Computed values

With ωB97M-V/SMD//B3LYP-D4, we obtain for the second transition state for Si–N bond cleavage in the SiBN cluster model Si(OH)3-NHBH2 by HF and H3O⁺ in aqueous solution (3 further explicit waters, etchant at 1 mol/L, its parts already together, associative path; at this point: 2 H transfers) a Wiberg bond order (WBO) of the silicon–nitrogen bond to the leaving group of 0.55, a q_IAO(central Si) of 1.92 e and a partial charge on the leaving nitrogen from intrinsic atomic orbital analysis of -0.93 e. Calculations on NH3 adsorbed on hydroxylated monoclinic HfO2(-111) with 2.3 × 10¹⁴ terminal and 2.3 × 10¹⁴ bridging OH per cm² (coverage 0.76 × 10¹⁴ cm⁻², molecular state) with RPA@PBEsol//r2SCAN+rVV10 (remark: not checked against measurements) yield an Ead (negative values indicate attraction to the surface) of -1.37 eV. Calculations on a single Ir adatom on Ti(0001) under 3% of biaxial tension with transition-state theory on RPBE with PBEsol's prefactor (remark: not checked against measurements) yield a rate constant k_hop(25 °C) per path, easiest direction of 5.8e+07 s⁻¹, a rate constant k_hop(100 °C) per path, easiest direction of 4.9e+08 s⁻¹, a rate constant k_hop(250 °C) per path, easiest direction of 5.6e+09 s⁻¹ and a rate constant k_hop(400 °C) per path, easiest direction of 2.2e+10 s⁻¹. With r2SCAN+rVV10 with PBEsol's Born charges and ε∞, we obtain for Ti3Sr4O10 (#64) (remark: this method missed its lab check; functionals disagree over twofold along one direction; the soft mode is very sensitive to the pseudopotentials; its symmetry isn't settled) a low-frequency dielectric constant (at 0 K) of 185.0. Calculations on the reaction Si-CH3 + H2 → Si-H + CH4 of one molecule with one Si-CH3 bond in porous OSG (SiCOH) network of composition Si27C18O45H54 with three Si atoms for every two methyl groups (single typical site: bond length 1.84 Å, Si under attack with 3 O and 1 C neighbors, departing C with 3 H and 1 Si neighbors and angles to the bond of 111°, 111° and 112°) with r2SCAN on r2SCAN+rVV10 geometries (remark: the same calculation in r2SCAN+rVV10 missed its lab check on reaction energies; the glass is a bond-switching model) yield an overall reaction energy from the separated molecule and glass to the reacted glass and gaseous by-product (negative if exothermic) of -0.14 eV. Calculations on zinc blende AlN doped with 50% In on the cation sites (fully relaxed, single Al24In24N48 SQS) with r2SCAN+rVV10 yield a mean Bader charge on Al atoms of 2.49 e, a mean Bader charge on In atoms of 1.52 e and a mean Bader charge on N atoms of -2.01 e. With transition-state theory on HSE06-D3(BJ)//r2SCAN+rVV10, we obtain for the reaction O-[C5H13O2Si]* + Hf(MeCp)2Me(OMe) → O-Hf(MeCp)2(OMe)* + [C5H13O2Si]Me (Hf(MeCp)2Me(OMe) = methoxo(methyl)bis(methylcyclopentadienyl)hafnium) at a full inhibitor layer of trimethoxy(propyl)silane (bound by Si(nPr)(OMe)3 + H* → SiC5H13O2* + CH4O; 2.8 per nm²), less one molecule per cell, on amorphous SiO2 with 4.1 OH/nm² (surface cell area 1.45 nm², p = 10 Pa) (remark: not checked against measurements; a spectator ligand has slipped on or left its metal; an unconfirmed saddle; one patch of a glass that a learned potential made; the slab has a lower form; with estimated vibrations) a log10 of the first-order rate constant for reaction of the adsorbed species, in s⁻¹, at 250 °C of -12.9. Calculations on the reaction Ga* + F* + CH4(g) → Ga(CH3)* + HF(g) at a top Ga atom (originally bonded to 5 F) on GaF3(01-12) at its fivefold site (2.01 nm² cell) with rev-vdW-DF2//r2SCAN+rVV10 (remark: not checked against measurements; a state may be metastable) yield a ΔE of ligand uptake of 1.39 eV. Calculations on gaseous AsF (name: arsenic monofluoride) with r2SCAN-D4//ωB97X-D3(BJ) (remark: not checked against measurements) yield a VIE of 9.55 eV, an IE_ad of 9.47 eV, a vertical electron affinity of 0.87 eV, an EA (adiabatic) of 0.97 eV and a first VDE of the corresponding monoanion of 1.06 eV. Calculations on BCl2* dissociation to BCl* + Cl* at the (111) surface of copper with rev-vdW-DF2 (remark: not checked against measurements) yield an energy change of the surface reaction, each species adsorbed on its own of -0.41 eV. With PBE0-D3(BJ)//ωB97X-D3(BJ), we obtain for the gas-phase dissociative electron attachment e⁻ + CH2Ph → Ph⁻ + CH2 (parent molecule: benzyl radical) (remark: not checked against measurements) a 0 K thermochemical limit for the reaction of 4.34 eV. Calculations on the gas-phase dissociative ionization e⁻ + ZnEt(OiPr) → Zn(OiPr)⁺ + C2H5 + 2 e⁻ with r2SCAN-D4//ωB97X-D3(BJ) (remark: not checked against measurements) yield a 0 K thermochemical limit for the reaction of 10.81 eV. Calculations on H2 adsorbed on the Si-terminated (112) surface of tetragonal WSi2 with detailed balance with unit sticking on rev-vdW-DF2 (remark: this method missed its lab check on binding energies) yield a log10(kd/s⁻¹) for desorption at 200 °C of 11.3, a log10(kd/s⁻¹) for desorption at 300 °C of 11.2 and a log10(kd/s⁻¹) for desorption at 400 °C of 11.2. Calculations on the reaction Ru(C6H6)(chd) → Ru(chd)* + C6H6* (Ru(C6H6)(chd) = (benzene)(1,3-cyclohexadiene)ruthenium) at a full inhibitor layer of acetylacetone (enol) (bound by Hacac → C5H7O2* + ½ H2; 3.4 per nm²), less one molecule per cell, on clean TiN(100) surface (surface cell area 1.78 nm², p = 10 Pa) with transition-state theory on optB88-vdW//r2SCAN+rVV10 (remark: not checked against measurements; from a constrained structure, not a true saddle; with estimated vibrations) yield a log kb (base 10, backward reaction, s⁻¹) at 250 °C of 6.6. Calculations on Rh(Ge) in Ge (at the measured lattice, charge +1, atom: Rh with 4 Ge at 2.37 to 2.38 Å, part of the defect) with DFT-r2SCAN yield a QTAIM atomic charge of Rh in the ground state of -0.49 e. With scalar-relativistic MP2, we obtain for an isolated pair of neutral Li atoms (lowest electronic state found, classical scattering by the repulsive part of the potential, by centre-of-mass energy) (remark: not checked against measurements; less sure, as one determinant describes the pair poorly) a σm at 100 eV of 0.607 Å², a σm at 300 eV of 0.213 Å² and a σm at 1000 eV of 0.0491 Å². With DFT-r2SCAN, we obtain for an O atom (bonded to 2 In and 2 Ga; 2.86 Å from the defect) at an O vacancy holding one H (charge -1; as H on metal; the missing O was bonded to 3 In and 1 Ga; nearest metals In at 1.6 Å, In at 1.7 Å, In at 2.5 Å, In at 3.3 Å and In at 3.4 Å) in amorphous indium gallium zinc oxide with an atomic ratio of In:Ga:Zn = 4:1:1 (remark: not checked against measurements; a learned potential made the glass; it may ionize in a larger cell; metals trap two of the electrons, and in HSE06 such forms are almost never as stable as charge +1; without the cell's charged background, about 0.2 eV higher per unit of positive charge; with the core hole its sign may differ) a ΔEB(O 1s, initial state) with respect to the pristine-film O average of 0.23 eV and an O 1s binding energy shift without final-state effects, relative to the same atom in the absence of the defect of -0.11 eV. With r2SCAN+rVV10, we obtain for HfO2 with the monoclinic P21/c structure, Ba acceptors on 3.12% of the cation sublattice, O-site vacancies (1.56%) providing charge compensation (polar-phase (111) in-plane lattice, ε∥ = +2%, this phase in its lowest-energy epitaxial orientation, single quasirandom Hf31BaO63 supercell) a mean Bader charge on Ba atoms of 1.52 e, a mean Bader charge on Hf atoms of 2.71 e and a mean Bader charge on O atoms of -1.36 e. Calculations on the etch step (*Si)3SiF + H(g) → (*Si)2SiHF + *Si• (H• breaking the Si-Si back bond) on Si(111) covered by 1 ML F (one per top Si atom) (simulation cell with a 1.15 nm² cross-section parallel to the surface) with HSE06-D3(BJ)//r2SCAN+rVV10 with a CCSD(T) cluster correction (remark: not checked against measurements; its electronic state is in doubt) yield a reaction energy referenced to the separated reactants of -0.82 eV. Calculations on the gas-phase ion-pair formation e⁻ + SeH(NHMe) → SeH⁻ + NHMe⁺ (rearranged) + e⁻ with r2SCAN-D4//ωB97X-D3(BJ) (remark: not checked against measurements) yield a 0 K thermochemical limit for the reaction of 6.09 eV. Calculations on C2H4 on O/Mo(110) at an O precoverage of 8.0 atoms/nm² (1.12 nm² of surface per periodic cell) with rev-vdW-DF2 yield a sum of net atomic Bader charges over the adsorbate of -0.55 e, a ΔΦ (after minus before adsorption) of -0.32 eV and a highest harmonic vibrational frequency of the adsorbate of 3018 cm⁻¹. Calculations on Ni11Zr9 (#87) (crystal structure from r2SCAN) with r2SCAN with spin–orbit coupling + Boltzmann transport with a constant mean free path (remark: the same calculation in r2SCAN missed its lab check) yield an effective carrier density derived from the magnitude of the averaged Hall coefficient at 295 K of 1.23 ×10²² cm⁻³ and a μH/λ at 295 K (mean free path λ in nm) of 1.96 cm2/V·s. With PBE0-D3(BJ), we obtain for gaseous [CuEt]2 a distance from the central Cu to the ligand C atom of 1.922 Å, a partial charge on the central Cu from IAO population analysis of 0.47 e, a q(Cu) of the central atom from Bader analysis of 0.34 e and a through-space distance between the two central atoms of 2.418 Å. Calculations on interstitial Au in rutile SnO2 (P42/mnm) with DFT-HSE06 yield an Au–O nearest-neighbour bond length for charge +4 of 1.94 Å, an Au–O nearest-neighbour bond length for charge +3 of 1.94 Å, an Au–O nearest-neighbour bond length for charge +2 of 1.99 Å and an Au–O nearest-neighbour bond length for charge +1 of 1.98 Å.